Computed values

crystal	case	functional	remark	result
HI on hydroxylated α-cristobalite SiO₂(101) with 4.9 Q3 silanols per nm²	non-dissociative adsorption, θ = 0.61 nm⁻²	rev-vdW-DF2//r²SCAN+rVV10	the same calculation in r2SCAN+rVV10 missed its lab check	adsorption energy (negative if bound) -0.32 eV
Pt(MeCp)Me3 adsorbed on amorphous HfO2 with 6.7 OH per nm²	coverage 0.84 per nm², intact	rev-vdW-DF2//r²SCAN+rVV10	not checked against measurements; one small patch, and a learned potential made the glass	adsorption energy (negative if bound) -0.86 eV
InMe3 adsorbed on amorphous Al2O3 with 7.2 F per nm²	non-dissociative adsorption, θ = 0.90 nm⁻²	r²SCAN+rVV10	not checked against measurements; one small patch, and a learned potential made the glass; the surface is metastable, as it has a lower form; at best metastable, as a reacted form is lower in r2SCAN+rVV10; a bond of the surface opens	adsorption energy (negative if bound) -1.02 eV
SiH3(NMe2) adsorbed on Si(111), with one Cl on each top Si atom	non-dissociative adsorption, θ = 0.87 nm⁻²	RPBE-D3//r²SCAN+rVV10	not checked against measurements	adsorption energy (negative if bound) -0.32 eV
Al(acac)I2 fragment (acac = acetylacetonate) on the Al/Ni-terminated NiAl(110) surface	acac: acetylacetonate	RPBE//rev-vdW-DF2	the same calculation in rev-vdW-DF2 missed its lab check	adsorption energy (negative if bound) 1.37 eV; formation energy (against Al(s), CH4(g), H2O(g), HI(g) and H2(g)) 3.88 eV
HCl adsorbed on Ir(111) precovered with 5.8 O per nm²	1.03 nm² cell	optB88-vdW//rev-vdW-DF2	the same calculation in rev-vdW-DF2 missed its lab check on clean surfaces; an adsorbed state may be short-lived	adsorption energy (negative if bound) -0.52 eV; change in adsorption energy from the clean surface (positive if weaker) -0.24 eV
HfCp(NMe2)3 adsorbed on Ge(100)-(2×1), with one Cl on each dimer atom	non-dissociative adsorption, θ = 0.78 nm⁻²	HSE06-D3//r²SCAN+rVV10	not checked against measurements; the gap nearly closes, so it's sensitive to the cell and method; at best metastable, as a reacted form is lower in r2SCAN+rVV10	adsorption energy (negative if bound) -0.65 eV
N₂(ads) on NH-precovered Mo(110) with a NH areal density of 12.5 × 10^14 cm⁻²	surface cell area 1.12 nm²	r²SCAN+rVV10//rev-vdW-DF2	the same calculation in rev-vdW-DF2 missed its lab check on clean surfaces	adsorption energy (negative if bound) -0.63 eV; change in adsorption energy from the clean surface (positive if weaker) 1.17 eV
SiF2 adsorbed on Ru(0001), with a quarter layer of O in hcp hollows (2×2)	coverage 0.99 per nm², intact	r²SCAN+rVV10	not checked against measurements; a bond of the surface opens	adsorption energy (negative if bound) -3.30 eV
acetylacetone (enol) adsorbed on bare TiN(111), ending in Ti	non-dissociative adsorption, θ = 1.08 nm⁻²	rev-vdW-DF2	the same calculation in r2SCAN+rVV10 missed its lab check; at best metastable, as a reacted form is lower in r2SCAN+rVV10	adsorption energy (negative if bound) -4.32 eV
butanal adsorbed on hydroxylated monoclinic ZrO2(-111), with 4.5 bridging OH per nm²	non-dissociative adsorption, θ = 0.75 nm⁻²	r²SCAN+rVV10	not checked against measurements; a bond of the surface opens	adsorption energy (negative if bound) -1.40 eV
pyridine adsorbed on amorphous Si3N4 with 4.3 NH2 and 4.3 NH per nm²	coverage 0.86 per nm², intact	RPBE-D3//r²SCAN+rVV10	not checked against measurements; one small patch, and a learned potential made the glass; the surface is metastable, as it has a lower form	adsorption energy (negative if bound) -0.65 eV